r2SCAN gives CaNiIn4 intermetallic (space group Cmcm, orthorhombic) an intrinsic resistivity at 300 K of 14.1 μΩ·cm.